Calculations on monoclinic indium bismuthide (C2/m, monoclinic) (in the InSb lattice) with PBEsol+D3(BJ) yield an average DOS within approximately ±0.2 eV of the Fermi level of 0.493 states/eV per atom and an average electron speed at the Fermi level of 11.98 10⁵ m/s.
Calculations on B2 PdIn with PBE yield an average DOS within approximately ±0.2 eV of the Fermi level of 0.344 states/eV per atom.
With PBE, we obtain for orthorhombic SnSi3C2Ge2 (Cmm2, orthorhombic) (external pressure of 5 GPa) an average DOS within approximately ±0.2 eV of the Fermi level of 0.195 states/eV per atom.
With RPBE, we obtain for orthorhombic MoAg (Cmmm, orthorhombic) an average DOS within approximately ±0.2 eV of the Fermi level of 0.726 states/eV per atom and an average electron speed at the Fermi level of 5.455 10⁵ m/s.